| Formula | Space group | System | Theory | Cleavage energy [J/m^2] |
|---|---|---|---|---|
| AgInP2Se6 | P-31c | sheet, 4 layers | r2SCAN+D3(BJ) | 0.32 |
| monoclinic ZrSSe | P2/m, no. 10 | two-dimensional structure, 2-layer stack | r2SCAN+D3(BJ) | 0.36 |